C$_{10}$H$_{15}$N$_{3}$S$_{8}$ (No. 1) was studied in SevenNet-0+D3(BJ) (machine-learned potential), where its bulk modulus equals 15 GPa. Within r2SCAN, YPd$_{2}$Al (No. 194) is found to have a bulk modulus of 112 GPa. Within PBEsol, Zr8NiPdGa2 (P422) is found to have a bulk modulus of 122 GPa. Nb3Ru4Ti (I4/mmm) was studied in HISS, where its bulk modulus equals 268 GPa. SiBiSe$_{3}$ (No. 148) was studied in PET-OMAD-S+D3(BJ) (machine-learned potential), where its bulk modulus equals 40 GPa. Within PET-OMat-S (machine-learned potential), Ta$_{2}$CrOs (No. 123) is found to have a bulk modulus of 248 GPa. Sn$_{3}$CdS$_{4}$ (No. 221) (in the Sn$_{3}$ZnS$_{4}$ lattice) was studied in PET-OMat-S (machine-learned potential), where its bulk modulus equals 66 GPa. HgCdSeTe (P-4m2) was studied in PBEsol, where its bulk modulus equals 46 GPa. Within PBEsol, InAl$_{4}$As$_{4}$Sb (No. 119) (in the GaAl$_{4}$As$_{4}$Sb lattice) is found to have a bulk modulus of 77 GPa. BaTiP$_{2}$ (No. 166) was studied in PBEsol, where its bulk modulus equals 76 GPa. BaCuZn$_{3}$ (No. 221) was studied in SG4, where its bulk modulus equals 53 GPa. Ni2In3Bi (Fmm2) was studied in PET-OMat-S (machine-learned potential), where its bulk modulus equals 72 GPa. BeHgZn2Te2Se2 (P1) was studied in MACE-MPA-0 (machine-learned potential), where its bulk modulus equals 51 GPa. NbRhAl5 (P4/mmm) was studied in PBEsol, where its bulk modulus equals 134 GPa. Within N12, TaRuFeIn (No. 216) (in the TaRuFeAl lattice) is found to have a bulk modulus of 343 GPa. gamma-MoC (P-6m2) was studied in vdW-DF-cx, where its bulk modulus equals 366 GPa.